Computed values

DyNiGe2 (dysprosium nickel germanide) (Immm) by DFT-r2SCAN => mass that the first step takes up as Al 4.9 %